Computed values

We ran DFT (PBEsol) on rhombohedral Lu4AuCu2Ga (R-3m, #166) and found that its volume per atom is 19.7 Å3/atom.

We ran r2SCAN meta-GGA on ZrTi2Pt3Si3 (P3m1) (+1% biaxial strain in the (0001) plane) and found that its volume per atom is 17.8 Å3/atom.

We ran rev-vdW-DF2 on triclinic SnC2N2Se2 (P-1, #2) and found that its volume per atom is 21.2 Å3/atom.

When monoclinic Sr6TeS4Se (C2/m, #12) (under an applied pressure of 2 GPa) is calculated with DFT (PBEsol), the volume per atom is 27.7 Å3/atom.

When CeAs5 (P21/m) (at 3 GPa) is calculated with DFT (PBEsol), the volume per atom is 20.6 Å3/atom.

When Sn8Pb (I4/mmm) is calculated with SOGGA, the volume per atom is 26.4 Å3/atom.

We ran r²SCAN+rVV10 on orthorhombic CdSnS (Cmcm, #63) (under an applied pressure of 1 GPa) and found that its volume per atom is 23.6 Å3/atom.

We ran HSE06 hybrid DFT on CoAg3 (Pm-3m) and found that its volume per atom is 16.7 Å3/atom.

We ran MACE-MPA-0 (machine-learned potential) on orthorhombic SrCu2O3 (Cmmm, #65) (uniaxial [001] strain of +3%) and found that its volume per atom is 14.0 Å3/atom.

When MnVPt6Ni (Fmm2) is calculated with r2SCAN meta-GGA (remark: doubtful), the volume per atom is 14.4 Å3/atom.

When rhombohedral Hf2Zr5C3N4 (R3m, #160) (under an applied pressure of 8 GPa) is calculated with r2SCAN meta-GGA, the volume per atom is 12.0 Å3/atom.

When rhombohedral Al6BP7 (R3m, #160) is calculated with DFT (PBEsol), the volume per atom is 19.2 Å3/atom.